Calculated properties

tetragonal Cu5In (P4/mmm) by r2SCAN -> plasma frequency 8.22 eV, rms Fermi velocity 10.7 ×10⁵ m/s, resistivity times mean free path 8.00 ×10⁻¹⁶ Ω m², lowest plasma frequency 8.06 eV, highest plasma frequency 8.31 eV, resistivity times mean free path along best axis 7.82 ×10⁻¹⁶ Ω m²
rhombohedral I8Sn3Sr (R-3m) by r2SCAN+rVV10 -> nearest neighbours (Sn–I) 3.19 Å, nearest neighbours (Sr–I) 3.26 Å
L21 AlMnPd2 by r2SCAN -> mean Bader charge (Pd) -1.27 e, mean Bader charge (Mn) 0.87 e, mean Bader charge (Al) 1.67 e
trigonal Au2BaInZn2 (P-3m1) by r2SCAN -> resistivity times mean free path along worst axis 111 ×10⁻¹⁶ Ω m²